Calculated properties

According to HSE, K2CuBr3 in Pnma has a calculated minimum direct energy gap of 3.55 eV, a calculated density of 3.39 g/cc and a decomposition energy (negative if stable) of -2 meV atom⁻¹.